Relaxed structures from a DFT study of these cases:
- an O vacancy with added F near the interface of SiO2 on Si(001) (model 2)
- an O vacancy near the interface of SiO2 on Si(001) (model 2)

They can include metastable forms and reference structures, such as a clean host or a free molecule. Learned potentials proposed many of the starting structures, and made any amorphous part.

A periodic cell (FH6O83Si167, charge +1), relaxed in HSE06:
257
Lattice="12.1738 0 0 0 12.1738 0 0.0833 -0.0539 29.9199" pbc="T T T"
H 12.085 8.172 0.075
Si 9.034 6.955 0.236
Si 7.025 10.757 0.551
Si 4.086 5.258 0.685
O 7.821 7.939 0.69
Si 0.919 0.419 0.836
O 8.576 5.587 0.963
Si 10.035 3.021 1.111
O 3.854 6.804 1.088
Si 11.128 7.761 1.114
H 3.509 1.235 1.171
Si 4.897 1.762 1.244
Si 12.167 4.11 1.241
O 2.03 11.44 1.169
Si 10.9 11.653 1.286
O 2.964 9.11 1.906
Si 7.293 8.857 1.956
Si 6.138 0.058 2.225
Si 1.109 2.349 2.307
Si 8.714 4.6 2.257
Si 4.723 3.766 2.381
Si 3.518 7.662 2.43
Si 9.903 1.161 2.496
Si 12.024 6.079 2.484
Si 10.972 9.662 2.484
Si 2.496 10.574 2.469
Si 5.566 8.018 3.518
Si 7.911 0.675 3.646
Si 6.717 4.284 3.55
Si 9.008 9.204 3.632
Si 4.339 11.507 3.62
Si 2.937 3.017 3.681
Si 1.768 6.69 3.713
Si 10.248 5.472 3.84
Si 0.615 10.234 3.837
Si 11.626 1.828 3.882
Si 6.107 6.142 4.902
Si 3.657 1.175 4.971
Si 7.286 2.49 4.998
Si 2.368 4.849 5.05
Si 4.914 9.728 5.022
Si 8.467 11.01 5.023
Si 9.611 7.368 5.051
Si 0.023 12.12 5.129
Si 10.949 3.668 5.165
Si 1.195 8.442 5.174
Si 5.462 1.843 6.346
Si 4.265 5.493 6.304
Si 1.87 0.58 6.408
Si 9.088 3.049 6.428
Si 7.83 6.723 6.409
Si 11.472 7.906 6.432
Si 3.076 9.11 6.399
Si 6.678 10.375 6.403
Si 10.31 11.558 6.401
Si 0.595 4.287 6.484
Si 6.066 0.025 7.73
Si 4.853 3.671 7.707
Si 3.652 7.288 7.733
Si 9.715 1.21 7.759
Si 1.227 2.413 7.76
Si 8.474 4.889 7.759
Si 12.116 6.108 7.808
Si 7.253 8.553 7.767
Si 10.907 9.749 7.775
Si 2.451 10.936 7.761
Si 7.893 0.594 9.095
Si 11.564 1.798 9.108
Si 3.039 3.051 9.105
Si 6.658 4.262 9.11
Si 10.293 5.48 9.142
Si 1.805 6.738 9.104
Si 5.432 7.94 9.116
Si 9.081 9.148 9.123
Si 0.587 10.36 9.099
Si 4.255 11.592 9.102
Si 7.248 2.393 10.439
Si 10.921 3.62 10.446
Si 2.414 4.896 10.43
Si 6.061 6.117 10.446
Si 12.172 -0.017 10.503
Si 3.628 1.212 10.48
Si 9.699 7.338 10.472
Si 1.192 8.563 10.48
Si 4.833 9.782 10.466
Si 8.508 10.976 10.492
Si 5.446 1.795 11.843
Si 9.085 2.954 11.766
Si 0.581 4.279 11.765
Si 4.24 5.503 11.787
Si 7.873 6.745 11.812
Si 11.515 7.969 11.829
Si 3.001 9.223 11.833
Si 6.654 10.405 11.81
Si 1.827 0.583 11.879
Si 10.349 11.547 11.875
Si 8.432 4.808 13.014
Si 1.224 2.478 13.121
Si 4.856 3.665 13.13
Si 12.094 6.103 13.099
Si 3.635 7.368 13.084
Si 9.697 1.185 13.217
Si 7.291 8.621 13.159
Si 10.962 9.748 13.306
Si 6.001 12.146 13.257
Si 2.408 10.954 13.352
Si 10.222 5.38 14.357
Si 1.778 6.768 14.354
Si 5.45 7.989 14.446
Si 11.583 1.888 14.458
Si 3.056 3.061 14.479
Si 6.695 4.237 14.47
Si 7.847 0.544 14.578
Si 9.067 9.25 14.63
Si 0.567 10.387 14.78
Si 4.244 11.517 14.758
Si 9.144 7.088 15.526
Si 2.504 5.01 15.659
Si 6.219 6.18 15.683
Si 7.384 2.454 15.844
Si 10.944 3.694 15.83
Si 3.648 1.32 15.948
Si 12.149 0.22 15.993
Si 1.254 8.392 15.987
Si 4.896 9.582 16.107
Si 8.467 11.022 16.138
O 7.748 6.659 16.268
F 10.286 7.114 16.851
Si 0.565 4.712 16.979
Si 4.198 6.042 16.974
Si 10.111 0.275 17.202
Si 5.552 1.986 17.19
Si 9.337 2.594 17.189
Si 1.753 1.085 17.323
Si 12.061 6.984 17.32
Si 3.283 8.239 17.303
Si 6.785 9.966 17.542
O 5.297 3.331 18.063
O 6.004 0.839 18.239
H 2.105 0.046 18.319
Si 1.442 3.188 18.518
O 9.124 3.308 18.664
Si 4.31 4.456 18.662
O 10.646 9.935 18.737
O 11.644 7.468 18.795
O 3.013 8.486 18.907
O 2.889 3.752 19.007
Si 5.987 11.598 19.007
Si 10.665 11.491 19.241
O 9.058 7.947 19.325
Si 7.481 8.428 19.341
O 6.463 7.156 19.507
Si 10.573 8.502 19.472
O 4.495 11.353 19.586
O 0.533 3.039 19.834
O 12.136 11.836 19.835
O 4.973 5.01 20.017
Si 8.958 3.072 20.264
O 6.968 11.633 20.289
O 9.59 11.722 20.43
O 8.07 1.756 20.501
Si 3.026 8.313 20.527
Si 5.529 6.399 20.621
H 7.322 9.234 20.566
O 2.379 0.043 20.834
O 10.386 2.763 20.928
O 11.152 8.716 20.95
Si 8.212 0.217 20.969
O 8.285 4.344 20.998
O 4.241 7.326 20.963
O 1.571 7.824 21.03
Si 3.686 11.272 20.982
Si 0.805 -0.021 21.191
Si 11.958 2.781 21.233
O 3.264 9.74 21.215
O 0.288 1.37 21.813
Si 0.13 7.917 21.774
O 6.426 5.969 21.898
O 11.723 6.417 21.862
O 4.598 11.708 22.227
O 0.085 3.895 22.331
Si 7.386 4.72 22.308
O 0.626 11 22.274
H 8.165 0.08 22.423
O 6.57 3.388 22.735
Si 12.004 5.324 23.006
O 0.191 8.663 23.21
O 8.28 5.154 23.584
Si 0.066 10.242 23.57
Si 4.631 -0.006 23.774
O 4.987 1.558 23.764
O 1.159 5.805 23.757
O 10.719 10.742 23.802
Si 6.124 2.633 24.099
O 10.816 5.335 24.076
O 3.179 11.905 24.427
O 5.744 11.383 24.62
Si 9.439 4.777 24.657
O 7.365 1.868 24.813
O 9.6 3.169 24.782
O 8.226 10.62 24.799
O 0.976 10.558 24.869
O 3.244 5.209 25.026
O 5.609 6.35 24.96
O 6.336 8.87 24.975
Si 9.741 11.088 25.044
O 5.5 3.741 25.078
O 9.673 0.529 25.241
Si 1.666 5.409 25.224
Si 6.743 10.379 25.368
Si 8.854 1.91 25.46
Si 4.752 5.09 25.503
Si 2.398 11.005 25.509
O 0.976 3.99 25.636
Si 6.037 7.593 25.898
O 3.289 9.72 25.912
O 9.172 5.454 26.101
O 1.302 6.622 26.233
O 10.331 10.182 26.239
O 2.902 2.477 26.588
O 0.442 1.572 26.849
Si 1.367 2.924 26.798
O 7.352 7.232 26.76
O 4.832 7.904 26.924
O 2.155 11.794 26.892
O 8.752 2.21 27.04
O 6.668 10.547 26.994
O 4.743 5.153 27.117
H 3.606 2.64 27.221
Si 8.257 6.017 27.31
Si 3.723 8.999 27.303
O 12.026 8.51 27.518
Si 1.095 7.438 27.616
Si 11.14 9.882 27.592
Si 0.903 0.245 27.69
O 7.297 4.802 27.803
O 12.021 11.213 27.869
O 2.426 8.301 27.962
O 5.411 2.914 28.111
O 1.125 3.708 28.173
Si 5.758 4.503 28.173
O 5.482 0.289 28.288
O 4.426 10.041 28.334
Si 5.829 10.868 28.37
O 9.288 0.162 28.53
Si 8.858 1.721 28.558
O 9.129 6.591 28.552
O 0.906 6.292 28.761
O 10.013 9.801 28.778
Si 5.843 1.666 29.062
O 1.262 0.749 29.19
O 7.435 1.802 29.312
Si 1.287 4.802 29.325
O 9.839 2.664 29.425
O 5.458 5.131 29.621
Si 9.395 11.099 29.605
O 2.848 4.732 29.797

A periodic cell (FH6O83Si167, charge -1), relaxed in HSE06:
257
Lattice="12.1738 0 0 0 12.1738 0 0.0833 -0.0539 29.9199" pbc="T T T"
H 12.094 8.173 0.066
Si 9.046 6.948 0.222
Si 7.034 10.753 0.553
Si 4.105 5.258 0.687
O 7.835 7.931 0.682
Si 0.936 0.416 0.835
O 8.596 5.576 0.946
Si 10.051 3.017 1.107
O 3.885 6.807 1.085
Si 11.142 7.756 1.107
H 3.528 1.234 1.162
Si 4.915 1.761 1.244
Si 0.01 4.104 1.239
O 2.046 11.436 1.164
Si 10.914 11.649 1.28
O 2.985 9.109 1.899
Si 7.313 8.85 1.956
Si 6.154 0.056 2.228
Si 1.13 2.345 2.308
Si 8.733 4.598 2.253
Si 4.742 3.764 2.382
Si 3.542 7.663 2.432
Si 9.923 1.157 2.495
Si 12.045 6.077 2.479
Si 10.99 9.658 2.48
Si 2.514 10.571 2.469
Si 6.739 4.282 3.55
Si 5.587 8.018 3.521
Si 7.932 0.67 3.647
Si 9.028 9.199 3.631
Si 4.356 11.504 3.624
Si 2.957 3.013 3.686
Si 1.791 6.687 3.712
Si 10.269 5.469 3.837
Si 0.634 10.229 3.837
Si 11.648 1.823 3.884
Si 6.13 6.14 4.903
Si 3.679 1.172 4.98
Si 7.309 2.487 4.999
Si 4.939 9.727 5.028
Si 8.491 11.005 5.027
Si 2.389 4.847 5.053
Si 9.635 7.363 5.053
Si 0.047 12.114 5.135
Si 10.972 3.665 5.166
Si 1.22 8.439 5.176
Si 4.29 5.492 6.307
Si 1.895 0.571 6.42
Si 5.488 1.84 6.353
Si 9.112 3.043 6.431
Si 7.855 6.717 6.411
Si 11.497 7.899 6.437
Si 3.102 9.106 6.407
Si 6.705 10.373 6.411
Si 10.334 11.551 6.409
Si 0.617 4.281 6.489
Si 6.097 0.024 7.742
Si 4.882 3.672 7.711
Si 3.679 7.283 7.742
Si 9.738 1.205 7.766
Si 1.25 2.407 7.77
Si 8.501 4.885 7.764
Si 12.141 6.101 7.817
Si 7.281 8.545 7.771
Si 10.936 9.741 7.784
Si 2.484 10.929 7.779
Si 7.92 0.593 9.114
Si 11.585 1.789 9.118
Si 3.069 3.051 9.106
Si 6.687 4.261 9.119
Si 1.831 6.731 9.115
Si 5.464 7.93 9.124
Si 9.108 9.135 9.128
Si 0.619 10.345 9.115
Si 4.296 11.582 9.121
Si 10.317 5.475 9.152
Si 2.442 4.888 10.44
Si 3.663 1.218 10.482
Si 7.281 2.401 10.459
Si 10.946 3.614 10.456
Si 6.099 6.113 10.463
Si 9.728 7.332 10.487
Si 1.222 8.548 10.503
Si 4.88 9.766 10.487
Si 8.535 10.962 10.498
Si 12.195 12.145 10.511
Si 9.115 2.968 11.794
Si 0.603 4.28 11.774
Si 4.269 5.505 11.794
Si 7.908 6.741 11.838
Si 3.046 9.209 11.847
Si 6.708 10.37 11.844
Si 1.859 0.584 11.867
Si 5.473 1.804 11.859
Si 11.542 7.949 11.855
Si 10.374 11.507 11.884
Si 1.242 2.469 13.116
Si 8.494 4.829 13.063
Si 12.129 6.086 13.131
Si 3.668 7.353 13.113
Si 9.72 1.157 13.2
Si 4.88 3.678 13.153
Si 7.378 8.602 13.225
Si 6.026 12.134 13.247
Si 11.011 9.73 13.341
Si 2.421 10.957 13.331
Si 11.601 1.837 14.442
Si 10.261 5.417 14.434
Si 1.778 6.842 14.377
Si 3.054 3.093 14.486
Si 6.73 4.264 14.486
Si 5.503 7.98 14.462
Si 7.874 0.511 14.564
Si 9.179 9.129 14.725
Si 4.255 11.518 14.729
Si 0.654 10.297 14.784
Si 2.479 5.055 15.649
Si 6.312 6.205 15.746
Si 7.393 2.433 15.808
Si 10.97 3.629 15.804
Si 12.183 0.148 15.94
Si 3.65 1.323 15.921
Si 9.384 7.052 15.892
Si 1.002 8.282 16.065
Si 4.834 9.571 16.081
Si 8.502 10.971 16.113
O 7.81 6.646 16.37
Si 0.513 4.756 16.945
Si 4.194 6.09 16.945
Si 10.133 0.253 17.146
Si 5.55 2.011 17.156
Si 9.332 2.534 17.159
Si 3.14 8.252 17.218
Si 1.747 1.073 17.282
Si 11.101 6.492 17.499
Si 6.736 9.986 17.482
O 5.289 3.373 18.001
H 2.126 0.044 18.281
O 6.002 0.901 18.25
F 10.15 5.434 18.314
Si 1.404 3.198 18.424
Si 4.27 4.475 18.603
O 8.973 3.048 18.687
O 11.413 7.534 18.72
O 10.531 10.015 18.775
O 2.865 3.733 18.932
O 3.01 8.528 18.854
Si 6.009 11.631 18.957
Si 10.667 11.565 19.229
Si 7.317 8.472 19.32
O 6.379 7.132 19.449
O 8.905 8.086 19.43
Si 10.449 8.57 19.472
O 4.535 11.391 19.596
O 0.523 3.025 19.772
O 12.168 11.843 19.809
O 4.904 4.986 20.003
O 7.05 11.648 20.195
Si 8.909 3.041 20.295
Si 2.994 8.338 20.454
H 6.997 9.24 20.542
O 9.663 11.878 20.467
Si 5.457 6.388 20.572
O 2.4 0.073 20.848
O 8.041 1.782 20.8
O 10.378 2.846 20.917
O 4.175 7.321 20.932
O 11.098 8.763 20.939
Si 8.222 0.197 21.015
O 8.232 4.356 20.963
O 1.528 7.874 20.966
Si 3.696 11.28 20.961
Si 0.815 0.016 21.163
Si 11.955 2.815 21.171
O 3.254 9.752 21.177
Si 0.096 7.96 21.712
O 0.277 1.405 21.776
O 11.71 6.454 21.84
O 6.367 5.983 21.863
O 4.608 11.682 22.23
O 0.118 3.929 22.272
Si 7.342 4.747 22.264
O 0.628 11.059 22.276
H 8.117 12.03 22.434
O 6.521 3.431 22.743
Si 11.998 5.344 22.955
O 0.188 8.691 23.165
O 8.251 5.176 23.546
Si 0.066 10.261 23.538
Si 4.631 -0.01 23.762
O 4.976 1.557 23.755
O 1.135 5.816 23.75
O 10.716 10.754 23.795
O 10.801 5.327 24.024
Si 6.099 2.648 24.087
O 3.18 11.906 24.424
Si 9.415 4.793 24.604
O 5.742 11.394 24.633
O 7.341 1.889 24.813
O 9.572 3.186 24.758
O 8.224 10.61 24.807
O 0.969 10.557 24.856
O 3.222 5.226 25.032
O 5.598 6.347 24.965
O 6.321 8.873 24.972
Si 9.737 11.099 25.03
O 5.46 3.732 25.091
O 9.65 0.54 25.222
Si 1.64 5.418 25.21
Si 8.836 1.925 25.441
Si 6.738 10.381 25.366
Si 4.73 5.092 25.504
Si 2.389 11.004 25.492
O 0.962 3.996 25.637
Si 6.027 7.596 25.893
O 3.281 9.72 25.907
O 9.158 5.473 26.058
O 1.279 6.629 26.226
O 10.334 10.206 26.235
O 2.897 2.469 26.567
Si 1.369 2.928 26.79
O 7.344 7.241 26.756
O 0.441 1.577 26.854
O 4.824 7.907 26.923
O 2.149 11.793 26.879
O 8.764 2.217 27.027
O 6.668 10.538 26.995
O 4.727 5.154 27.12
H 3.611 2.646 27.184
Si 8.255 6.02 27.283
Si 3.716 9.005 27.298
O 12.02 8.517 27.515
Si 1.087 7.442 27.611
Si 11.137 9.893 27.586
Si 0.908 0.248 27.688
O 7.291 4.803 27.772
O 12.024 11.218 27.873
O 2.419 8.305 27.956
O 5.411 2.913 28.102
O 1.153 3.711 28.169
Si 5.757 4.502 28.161
O 5.491 0.287 28.287
O 4.423 10.046 28.329
Si 5.833 10.865 28.372
O 9.291 0.168 28.526
Si 8.867 1.728 28.546
O 9.127 6.582 28.533
O 0.909 6.292 28.755
O 10.011 9.807 28.769
Si 5.849 1.669 29.057
O 1.28 0.746 29.185
O 7.443 1.815 29.295
Si 1.3 4.804 29.325
O 9.85 2.666 29.417
O 5.473 5.125 29.613
Si 9.399 11.105 29.603
O 2.862 4.747 29.797

A periodic cell (FH6O83Si167, charge -1), relaxed in HSE06:
257
Lattice="12.1738 0 0 0 12.1738 0 0.0833 -0.0539 29.9199" pbc="T T T"
H 12.093 8.174 0.068
Si 9.048 6.948 0.224
Si 7.034 10.752 0.551
Si 4.104 5.256 0.684
O 7.835 7.93 0.683
Si 0.937 0.414 0.828
O 8.597 5.575 0.945
Si 10.05 3.017 1.107
O 3.877 6.804 1.084
Si 11.142 7.757 1.11
H 3.525 1.236 1.158
Si 4.913 1.761 1.242
Si 0.009 4.106 1.241
O 2.045 11.435 1.163
Si 10.915 11.648 1.278
O 2.982 9.108 1.9
Si 7.31 8.85 1.956
Si 6.151 0.056 2.225
Si 1.129 2.344 2.304
Si 8.732 4.599 2.253
Si 4.741 3.765 2.381
Si 3.538 7.661 2.431
Si 9.921 1.156 2.493
Si 12.042 6.078 2.482
Si 10.989 9.66 2.481
Si 2.512 10.571 2.469
Si 6.737 4.284 3.55
Si 5.583 8.017 3.521
Si 7.928 0.673 3.645
Si 9.025 9.201 3.631
Si 4.353 11.505 3.624
Si 2.954 3.015 3.684
Si 1.788 6.688 3.715
Si 10.266 5.47 3.837
Si 0.632 10.231 3.837
Si 11.646 1.823 3.881
Si 6.126 6.141 4.905
Si 3.676 1.175 4.979
Si 7.306 2.49 4.999
Si 4.935 9.728 5.028
Si 8.486 11.008 5.024
Si 2.385 4.848 5.055
Si 9.631 7.365 5.053
Si 0.044 12.116 5.134
Si 10.969 3.665 5.165
Si 1.215 8.441 5.178
Si 4.285 5.494 6.31
Si 1.892 0.575 6.419
Si 5.483 1.844 6.354
Si 9.109 3.046 6.433
Si 7.851 6.721 6.413
Si 11.491 7.903 6.438
Si 3.096 9.109 6.408
Si 6.701 10.375 6.41
Si 10.328 11.556 6.406
Si 0.612 4.282 6.491
Si 6.094 0.027 7.739
Si 4.876 3.675 7.716
Si 3.674 7.288 7.744
Si 9.735 1.207 7.768
Si 1.243 2.407 7.772
Si 8.498 4.889 7.766
Si 12.134 6.103 7.817
Si 7.277 8.551 7.773
Si 10.923 9.746 7.78
Si 2.478 10.934 7.779
Si 7.918 0.592 9.113
Si 11.579 1.791 9.126
Si 3.059 3.053 9.111
Si 6.684 4.264 9.12
Si 1.823 6.736 9.114
Si 5.459 7.938 9.126
Si 9.102 9.14 9.136
Si 0.603 10.357 9.105
Si 4.294 11.588 9.118
Si 10.312 5.482 9.157
Si 2.429 4.894 10.444
Si 3.662 1.219 10.485
Si 7.281 2.4 10.454
Si 10.939 3.62 10.46
Si 6.1 6.121 10.46
Si 9.719 7.335 10.497
Si 1.198 8.56 10.486
Si 4.882 9.779 10.489
Si 8.528 10.966 10.507
Si 12.181 12.143 10.521
Si 9.108 2.971 11.795
Si 0.589 4.292 11.785
Si 4.268 5.506 11.783
Si 7.897 6.749 11.849
Si 3.019 9.233 11.814
Si 1.852 0.589 11.866
Si 5.477 1.807 11.856
Si 11.534 7.97 11.859
Si 6.709 10.368 11.862
Si 10.363 11.507 11.905
Si 1.246 2.476 13.113
Si 4.899 3.686 13.146
Si 8.486 4.829 13.062
Si 12.088 6.102 13.14
Si 3.643 7.377 13.056
Si 9.719 1.171 13.211
Si 7.388 8.607 13.25
Si 2.424 10.963 13.332
Si 6.034 12.146 13.257
Si 10.953 9.713 13.372
Si 1.799 6.788 14.336
Si 11.611 1.853 14.445
Si 5.452 8.004 14.402
Si 3.075 3.088 14.462
Si 6.733 4.276 14.502
Si 10.229 5.424 14.451
Si 7.878 0.527 14.585
Si 4.256 11.528 14.736
Si 9.179 9.014 14.81
Si 0.616 10.355 14.766
Si 2.492 5.023 15.645
Si 6.254 6.255 15.692
Si 7.405 2.453 15.843
Si 10.995 3.658 15.79
Si 3.652 1.335 15.918
Si 12.179 0.185 15.966
Si 1.225 8.37 15.983
Si 9.383 6.854 16.108
Si 4.883 9.586 16.07
Si 8.526 10.958 16.09
O 7.662 6.906 16.247
Si 0.512 4.843 16.924
Si 4.196 6.071 16.934
Si 11.668 7.07 17.011
Si 10.12 0.27 17.151
Si 5.547 2.007 17.167
Si 9.377 2.585 17.158
Si 1.741 1.151 17.283
Si 3.255 8.257 17.252
F 9.383 5.765 17.391
Si 6.776 9.989 17.477
O 5.26 3.355 18.023
H 2.119 0.158 18.318
O 5.968 0.883 18.259
Si 1.388 3.29 18.424
Si 4.272 4.485 18.617
O 11.497 7.495 18.606
O 9.142 3.188 18.681
O 10.587 9.979 18.713
O 3.042 8.525 18.872
O 2.847 3.792 18.971
Si 6.004 11.608 18.956
Si 10.671 11.524 19.201
O 8.969 8.017 19.301
Si 7.39 8.454 19.281
Si 10.51 8.506 19.366
O 6.41 7.148 19.459
O 4.532 11.326 19.584
O 0.482 3.087 19.755
O 12.162 11.825 19.794
O 4.938 4.996 20
O 7.016 11.642 20.221
Si 8.964 3.062 20.275
O 9.644 11.798 20.433
Si 3.018 8.317 20.475
H 7.171 9.229 20.52
O 8.069 1.774 20.628
Si 5.497 6.392 20.576
O 2.407 0.038 20.821
O 4.211 7.316 20.947
O 11.121 8.682 20.851
Si 8.229 0.206 20.964
O 10.387 2.821 20.986
O 8.269 4.353 20.97
O 1.553 7.829 20.961
Si 3.703 11.251 20.957
Si 0.823 -0.001 21.136
Si 11.976 2.818 21.176
O 3.253 9.729 21.209
O 0.326 1.404 21.739
Si 0.104 7.919 21.677
O 11.725 6.413 21.83
O 6.4 5.974 21.866
O 4.612 11.681 22.218
O 0.157 3.906 22.298
Si 7.37 4.734 22.266
O 0.62 11.053 22.257
H 8.147 -0.029 22.407
O 6.555 3.406 22.73
Si 12.018 5.325 22.965
O 0.166 8.678 23.118
Si 12.237 10.243 23.513
O 8.266 5.162 23.556
O 4.986 1.55 23.748
Si 4.634 -0.016 23.752
O 1.147 5.823 23.758
O 10.719 10.742 23.789
O 10.817 5.312 24.03
Si 6.115 2.636 24.078
O 3.182 11.897 24.412
Si 9.432 4.781 24.614
O 5.743 11.387 24.623
O 7.352 1.876 24.811
O 9.586 3.174 24.768
O 0.98 10.522 24.826
O 8.228 10.611 24.797
O 3.235 5.219 25.029
O 5.608 6.346 24.958
O 6.33 8.87 24.971
Si 9.743 11.089 25.025
O 5.477 3.73 25.071
O 9.663 0.53 25.226
Si 1.655 5.416 25.215
Si 8.845 1.913 25.444
Si 6.744 10.379 25.36
Si 4.746 5.087 25.494
Si 2.39 10.988 25.473
O 0.977 3.994 25.637
Si 6.036 7.592 25.891
O 3.288 9.712 25.898
O 9.173 5.465 26.065
O 1.295 6.625 26.233
O 10.335 10.191 26.229
O 2.901 2.46 26.591
O 0.443 1.576 26.85
Si 1.371 2.926 26.795
O 7.353 7.234 26.752
O 4.833 7.903 26.92
O 2.137 11.779 26.857
O 8.762 2.208 27.029
O 6.674 10.541 26.989
O 4.743 5.147 27.11
H 3.616 2.66 27.2
Si 8.265 6.017 27.285
Si 3.724 9.002 27.292
O 12.027 8.514 27.515
Si 1.096 7.441 27.615
Si 11.138 9.886 27.582
Si 0.908 0.241 27.678
O 7.303 4.801 27.778
O 12.018 11.217 27.865
O 2.428 8.307 27.956
O 5.419 2.913 28.102
O 1.14 3.713 28.17
Si 5.767 4.502 28.161
O 5.496 0.288 28.284
O 4.429 10.047 28.32
Si 5.839 10.866 28.366
O 9.292 0.163 28.527
Si 8.868 1.723 28.549
O 9.134 6.584 28.535
O 0.915 6.295 28.76
O 10.011 9.802 28.766
Si 5.852 1.667 29.058
O 1.285 0.735 29.176
O 7.445 1.811 29.3
Si 1.299 4.804 29.327
O 9.852 2.664 29.417
O 5.472 5.13 29.609
Si 9.401 11.099 29.603
O 2.864 4.74 29.79
